First-principles data

formula; symmetry; case; functional; remark; specific surface energy [J/m2]
YbB6; Pm-3m; (110) surface, 11.6 Å film; HSE06; doubtful: it includes the strain energy of another functional's geometry; 3.4
Sc4Rh5In; P4/mmm; (110) surface, 9.1 Å film; vdW-DF2; doubtful: it includes the strain energy of another functional's geometry; 1.1
(10-10) hexagonal Pd6Sn2Si surface; P-62m; 6.0 Å thick film; HSE06; doubtful: it includes the strain energy of another functional's geometry; 1.3
(11-20) trigonal MgPbSnSe3 surface; P3m1; 6.2 Å thick film; HSEsol; doubtful: it includes the strain energy of another functional's geometry; 0.5
(100) orthorhombic hafnium monoboride surface; Cmcm; 10.5 Å thick film; HSE06; doubtful: it includes the strain energy of another functional's geometry; 3.1
(11-20) trigonal TaTi2SiC4 surface; P3m1; 6.5 Å thick film; PBEsol; -; 2.0
(110) tetragonal Y4Au3Zn surface; P4/mmm; 7.5 Å thick film; vdW-DF-cx; doubtful: it includes the strain energy of another functional's geometry; 1.4
TiNb2Ru3; P-3m1; (11-20) surface, 8.8 Å film; AM05; doubtful: it includes the strain energy of another functional's geometry; 2.4
Sr4GaBi; C2/c; (110) surface, 15.1 Å film; PET-MAD-S 1.6 (machine-learned potential); doubtful: a label or description may not fit the structure that was computed; 0.4
(110) orthorhombic YSc2Cu surface; Cmcm; 4.2 Å thick film; vdW-DF2; doubtful: it includes the strain energy of another functional's geometry; 1.3
Sb4Se3Te3; Immm; (010) surface, 6.0 Å film; LDA; doubtful: it includes the strain energy of another functional's geometry; 0.3
(100) orthorhombic GaAl2As3 surface; Pmn2_1; 12.1 Å thick film; HSE06; -; 0.8
(100) orthorhombic VRh2 surface; Pnma; 10.3 Å thick film; PET-OMat-S (machine-learned potential); -; 2.4
(11-20) rhombohedral SrNiCu2 surface; R-3m; 4.1 Å thick film; TM; doubtful: it includes the strain energy of another functional's geometry; 1.4
GeSi8C; R3m; (11-20) surface, 7.4 Å film; HSE06; doubtful: it includes the strain energy of another functional's geometry; 1.2
(100) tetragonal CaZn2GaAl surface; I-4m2; 10.1 Å thick film; PET-OMat-S (machine-learned potential); -; 0.8
(001) monoclinic LaSeO3F surface; P2_1/m; 20.1 Å thick film; PBEsol; -; 0.5
(101) tetragonal Zr2Ir surface; I4/mcm; 6.4 Å thick film; PBEsol; -; 2.0
(11-20) rhombohedral Sc2In2S surface; R-3m; 8.7 Å thick film; LDA; doubtful: it includes the strain energy of another functional's geometry; 1.0
BaAgF5; P-1; (001) surface, 7.6 Å film; HISS; doubtful: it includes the strain energy of another functional's geometry; 0.2
(10-10) hexagonal WCoGe surface; P-62m; 10.4 Å thick film; PBEsol; doubtful: the cells may differ in a second way, such as a distortion that only some of them made, so their differences needn't come from the stated change; 2.5
(001) monoclinic Nb4Au surface; C2/m; 5.4 Å thick film; PET-OMat-S (machine-learned potential); -; 1.8
(10-10) trigonal Pb2SnS2Te surface; P-3m1; 14.8 Å thick film; r2SCAN; -; 0.2
(010) orthorhombic Pt5In surface; Cmmm; 6.0 Å thick film; r2SCAN+D3(BJ)+SOC; doubtful: it includes the strain energy of another functional's geometry; 2.5